Compound	Space group	Case	Method	Remark	Result
niobium mononitride	P-6m2, no. 187	Nb-site Zn	optB86b-vdW on r2SCAN geometries	not checked against measurements	solution energy (against bulk Zn and bulk Nb) 4.06 eV
SnF<sub>4</sub>(001) facet	-	reaction Sn(Me2amd)2* + F* + H(Me2amd)(g) → Sn(Me2amd)3* + HF(g) (Me2amd = N,N'-dimethylacetamidinate) at a top Sn atom (originally bonded to 6 F), 1.65 nm² surface cell	r2SCAN+rVV10	not checked against measurements; a state may be metastable	reaction energy of the ligand's uptake 0.38 eV
amorphous In-Ga-Zn oxide (In:Ga:Zn = 2:3:1)	-	O atom (neighbours Ga at 1.86 Å (which has 4 O), In at 2.13 Å (5 O), In at 2.14 Å (6 O); 3.25 Å from the defect) at an O vacancy (charge +2; the missing O was bonded to 2 In and 1 Ga; nearest metals In at 2.1 Å, In at 2.4 Å, Ga at 2.8 Å, Ga at 3.1 Å and Zn at 3.3 Å)	LAK on r2SCAN geometries	such values missed their lab check; a learned potential made the glass; includes a lasting rearrangement of the glass	quadrupole coupling C_Q of ¹⁷O 4.87 MHz; field-gradient asymmetry η 0.77
silicon monovacancy near the interface of HfSiO<sub>4</sub> with the (001) face of silicon	-	4-fold Si-coordinated site in Si, 4.6 Å away from interface 1, where the upper Si(001) face meets HfSiO<sub>4</sub>	HSE06	one site in one model	net spin moment (charge state +2) 0.00 μB; shortest distance across the vacancy, Si-Si (charge state +2) 2.80 Å
single Ti adatom on Ti(0001) under 3% biaxial compressive strain	-	-	PBEsol	not checked against measurements; the search for paths was incomplete; the clean slab's structure differs between functionals	hopping diffusion barrier in the easiest direction 0.013 eV
zinc-blende InAs	F-43m	V on In's site, neutral, 2 unpaired electrons	HSE06	-	distance from V to As (the 4 nearest As) 2.52 Å; stretching force constant between V and As (the 4 nearest As) 5.6 eV/Å²
SiF<sub>3</sub>CH<sub>3</sub>/Mo<sub>5</sub>Si<sub>3</sub>(110) (Si-terminated)	-	-	detailed balance with unit sticking on r2SCAN+rVV10//rev-vdW-DF2	the same calculation in rev-vdW-DF2 missed its lab check on binding energies	log10 of the desorption rate constant in s⁻¹ (200 °C) 12.3; log10 of the desorption rate constant in s⁻¹ (300 °C) 12.8; log10 of the desorption rate constant in s⁻¹ (400 °C) 13.0
reaction Ir(CH2CHCHCH2)(Cp)* → Ir(CH2CHCCH2)(Cp)* + H* on Ir(211) precovered with 7.7 O per nm²	-	surface cell area 1.82 nm²	harmonic transition-state theory on r2SCAN+rVV10//rev-vdW-DF2	the same calculation in rev-vdW-DF2 missed its lab check on clean surfaces' barriers; the barrier may be too high, as the path starts above the reactants' lowest state; may be too fast, as any rise to the separated fragments isn't counted	log10 of the forward rate constant in s⁻¹ (200 °C) -1.2; log10 of the forward rate constant in s⁻¹ (300 °C) 1.2; log10 of the forward rate constant in s⁻¹ (400 °C) 3.0; log10 of the reaction probability per collision from the gas (300 °C, if the layer doesn't block it) 0.0
Al<sub>3</sub>Ir	P6<sub>3</sub>/mmc, no. 194	isolated 1.49 nm thick (11-20) slab, 7-layer slab at 300 K, current in the [1-100] direction	r2SCAN	not checked against measurements	ballistic conductance per width (Fermi level shifted by -0.2 eV) 6.06 G₀/nm; ballistic conductance per width (Fermi level shifted by -0.1 eV) 6.39 G₀/nm; ballistic conductance per width (Fermi level shifted by +0.1 eV) 6.90 G₀/nm; ballistic conductance per width (Fermi level shifted by +0.2 eV) 6.05 G₀/nm
hafnium orthosilicate	I4<sub>1</sub>/amd, no. 141	complex formed by Si-site P and Hf-site Y, charge -1, spin 1/2, about C1 symmetry, nucleus: O with 1 P at 1.68 Å and 2 Hf at 2.08 to 2.19 Å, 1.68 Å from the atom with the most spin	DD-PBE0 on HSE06 geometries	this charge is never the stable one	isotropic ¹⁷O hyperfine coupling a -144 MHz; axial ¹⁷O hyperfine coupling b (A∥ = a + 2b) -27.2 MHz; quadrupole coupling eQVzz/h of ¹⁷O -4.04 MHz; net spin on the atom (in its Voronoi cell) 0.169 electrons
adsorbed H<sub>2</sub> on the Al-terminated γ-phase TiAl(110) slab with a preadsorbed Cl coverage of 11.0 nm⁻²	-	surface cell area 1.37 nm²	optB88-vdW//rev-vdW-DF2	the same calculation in rev-vdW-DF2 missed its lab check on clean surfaces; the surface itself rearranges; the layer rearranges into a lower form than its reference; may include a further rebuilding of the surface; the layer is metastable	adsorption energy (negative if bound) -0.08 eV; change in adsorption energy from the clean surface (positive if weaker) -0.02 eV
ZnSe	F-43m	in shear on (111) along [1-10], other stresses relaxed	r2SCAN	-	strain energy (at 42% shear strain) 213.8 meV/atom; strain energy (at 45.5% shear strain) 238.4 meV/atom
amorphous In-Zn-O with In:Zn = 1:5	-	O atom (bonded to 1 In and 2 Zn; to 1 In and 3 Zn without the defect; 2.85 Å from the defect) at an O vacancy holding one H (charge -1; as H on metal; the missing O was bonded to 1 In and 3 Zn; nearest metals Zn at 1.6 Å, Zn at 1.9 Å, In at 2.1 Å, Zn at 2.5 Å and Zn at 3.1 Å)	HSE06 on r2SCAN geometries	such values missed their lab check; a learned potential made the glass; it may ionize in a larger cell; metals trap two of the electrons, and in HSE06 such forms are almost never as stable as charge +1	quadrupole coupling C_Q of ¹⁷O 4.50 MHz
gas-phase ion-pair formation e⁻ + Sc(tBu)Cl<sub>2</sub> → ScCl<sub>2</sub>⁻ + tBu⁺ + e⁻	-	-	ωB97M-V//ωB97X-D3(BJ)	not checked against measurements; unsure, as CCSD(T) disagrees	thermochemical threshold energy at 0 K 7.62 eV
aqueous cleavage of the Si-O bond of Si(OH)3-OC(O)CH3 (a cluster model of deposited SiO2) by F⁻	-	plus 3 explicit H2O, etchant conc. 1 M, proceeding associatively	ωB97M-V/C-PCM//B3LYP-D4	this method missed its lab check	Gibbs energy barrier at 25 °C (largest rise from the reactants or any minimum reached first) 24.2 kJ/mol; log10 of the Eyring rate per bond in s⁻¹ (25 °C, 1 mol/L of etchant) 8.6
gaseous Mo(cyclo[CH2CHCHCHCHCHCH])(Si(OH)3)2(CO)2	-	-	ωB97X-D3(BJ)	-	dipole moment 4.31 D
amorphous Ga<sub>2</sub>O<sub>3</sub>	-	Ga atom (bonded to 4 O; 3.60 Å from the defect) at an O vacancy (charge +2; the missing O was bonded to 3 Ga; nearest metals Ga at 1.8 Å, Ga at 2.5 Å, Ga at 2.5 Å, Ga at 2.5 Å and Ga at 3.1 Å)	LAK on r2SCAN geometries	such values missed their lab check; a learned potential made the glass; includes a lasting rearrangement of the glass; the sign means little, as η is near 1	quadrupole coupling C_Q of ⁷¹Ga 18.6 MHz
the product complex of the gas-phase ligand exchange RuCl4 + AlI3 → RuCl3I + AlClI2	-	singlet	ωB97X-D3(BJ)	spin-contaminated	Ru-Cl distance (bond that the reaction breaks) 2.47 Å; Ru-Cl Mayer bond order (bond that the reaction breaks) 0.55; Al-I distance (bond that the reaction breaks) 4.07 Å; Al-I Mayer bond order (bond that the reaction breaks) 0.00; Ru-I distance (bond that the reaction forms) 2.45 Å; Ru-I Mayer bond order (bond that the reaction forms) 1.43
amorphous In-Zn-O with In:Zn = 1:2	-	O atom (bonded to 4 Zn; 3.85 Å from the defect) at interstitial H (charge -1; as a hydroxyl; nearest metals Zn at 2.2 Å, Zn at 2.4 Å, Zn at 2.5 Å, Zn at 2.5 Å and Zn at 2.6 Å)	LAK on r2SCAN geometries	such values missed their lab check; a learned potential made the glass; it may ionize in a larger cell; metals trap two of the electrons, and in HSE06 such forms are almost never as stable as charge +1; includes a lasting rearrangement of the glass	quadrupole coupling C_Q of ¹⁷O 1.70 MHz
Si–O bond cleavage in the titanium silicate cluster model SiF<sub>3</sub>–OTi(OH)<sub>3</sub> by F⁻ in aqueous solution	-	plus 3 explicit H2O, etchant conc. 1 M, proceeding associatively	ωB97M-V/SMD//B3LYP-D4	this method missed its lab check; includes the metal's uptake of water; the metal may hold too few waters; forms with a further bridge, which can be much lower, were left out	electronic energy of the reactant complex relative to the separated reactants -92.6 kJ/mol; electronic energy of the first transition state relative to the separated reactants (Si-F forms) -78.7 kJ/mol; electronic energy of the first intermediate relative to the separated reactants (adduct) -108.8 kJ/mol; electronic energy of the second transition state relative to the separated reactants (Si-O forms) -94.2 kJ/mol; electronic energy of the second intermediate relative to the separated reactants (adduct) -113.4 kJ/mol; electronic energy of the third transition state relative to the separated reactants (H transfer) -97.9 kJ/mol
extra Ni atom in borosilicate glass with four B to 15 Si	-	Fermi level in the centre of the gap	DD-PBE0 on r2SCAN geometries	not checked against measurements; the glass is a bond-switching model	most stable charge state 1 e
the reaction SiBrCH3* → SiCH3* + Br* on Si-terminated HfSi(210) (axes b < c < a)	-	-	rev-vdW-DF2	this method missed its lab check; only an estimate, as no saddle converged; the top lies below the separated reactants or products	activation barrier from the adsorbed reactant 0.08 eV
Ge dangling bond (backed by two O and one Ge) with added OH near the interface of GeO2 on Ge(001) (model 2)	-	1.2 Å deep in a-GeO<sub>2</sub>, measured from interface 1	HISS	one site in one model; the site was built around H, so may be tight; a lower structure may be missing; not checked against measurements	passivation reaction energy (negative if exothermic) exchanging atoms with O2 molecules and H2 molecules (Fermi level at mid-gap of Ge) -3.83 eV; passivation reaction energy (negative if exothermic) from H2O, releasing 1/2 H2 (Fermi level at mid-gap of Ge) -1.07 eV
gaseous Se(NH2)(NEtMe)	-	name: amido(ethylmethylamido)selenium	G0W0@ωB97X-D3(BJ)//ωB97X-D3(BJ)	not checked against measurements	binding energy of occupied level 14 (counted from the highest, with levels of like energy grouped) 21.0 eV; binding energy of occupied level 15 (counted from the highest, with levels of like energy grouped) 22.1 eV; binding energy of occupied level 16 (counted from the highest, with levels of like energy grouped) 24.0 eV; binding energy of occupied level 17 (counted from the highest, with levels of like energy grouped) 27.0 eV; binding energy of occupied level 18 (counted from the highest, with levels of like energy grouped) 28.2 eV
ScF<sub>3</sub>(100) slab at its fivefold-coordinated site	-	reaction Sc* + 3 F* + CF3COOH(g) → Sc vacancy + ScF2(CF3COO)(g) + HF(g) at a top Sc atom (originally bonded to 5 F), 1.62 nm² surface cell	r2SCAN+rVV10	this method missed its lab check on which materials etch; includes a rearrangement of the surface; the vacancy's form may be peculiar to r2SCAN+rVV10	overall reaction energy per atom removed 5.05 eV
Si-N bond breaking by H<sub>3</sub>PO<sub>4</sub> + H<sub>3</sub>O⁺ (aqueous, SiO_xN_y cluster model Si(OSiH<sub>3</sub>)(NH<sub>2</sub>)<sub>2</sub>-NHSiH<sub>3</sub>)	-	associative mechanism, not the lowest pathway located, 3 additional explicit waters, preformed etchant complex at 1 mol/L	r2SCAN-D4/SMD//B3LYP-D4	this method missed its lab check; ωB97M-V's Si-N barriers are far below those from measured etch rates	Gibbs energy barrier at 25 °C (largest rise from the reactants or any minimum reached first) 40.1 kJ/mol
4H-silicon carbide	-	complex formed by a missing Si atom and the F interstitial, 4H polytype, charge -2, Cs symmetry, atom: the defect's F, with 1 C as neighbours	r2SCAN	-	on-site force constant (stiffest axis, with all other atoms held) 30.1 eV/Å²; on-site force constant (middle axis, with all other atoms held) 4.18 eV/Å²; on-site force constant (softest axis, with all other atoms held) 2.79 eV/Å²
CHOH_ads → COH_ads + H_ads on aluminum-terminated Ni<sub>2</sub>Al<sub>3</sub>(10-11)	-	-	RPBE//rev-vdW-DF2	not checked against measurements	reaction energy (each species adsorbed separately) 0.08 eV
Ru(10-11) with one Ru atom 4.4 Å below the surface replaced by Sb	-	-	r2SCAN+rVV10 on rescaled rev-vdW-DF2 geometries	the same calculation in rev-vdW-DF2 missed its lab check on pure metals	substitution energy (Sb taken from gaseous SbH3 minus 3/2 H2, Ru returned to solid Ru) -0.54 eV
a-InGaZnO (In:Ga:Zn = 2:1:2)	-	O atom (of a hydroxyl; neighbours In at 2.12 Å (which has 6 O), In at 2.17 Å (5 O); H at 0.970 Å; 0.97 Å from the defect) at interstitial H (charge -1; as a hydroxyl; nearest metals In at 2.6 Å, In at 2.6 Å, Zn at 2.8 Å, In at 2.9 Å and Zn at 3.1 Å)	r2SCAN	such values missed their lab check; a learned potential made the glass; it may ionize in a larger cell; metals trap two of the electrons, and in HSE06 such forms are almost never as stable as charge +1	quadrupole coupling C_Q of ¹⁷O -6.58 MHz; field-gradient asymmetry η 0.65
cubic Y2O3	Ia-3	F on O's site next to Si on Y's site, in its lowest form at each charge	HSE06	not checked against measurements	lowest principal value of the elastic dipole (positive if it expands the crystal) (charge 0) -9.0 eV; middle principal value of the elastic dipole (positive if it expands the crystal) (charge 0) -4.7 eV; highest principal value of the elastic dipole (positive if it expands the crystal) (charge 0) 8.6 eV
the reaction CN* → C* + N* on Ni/Si-terminated NiSi(111)	-	-	r2SCAN+rVV10//rev-vdW-DF2	not checked against measurements; the surface itself rearranges	reaction energy (each species adsorbed separately) -0.16 eV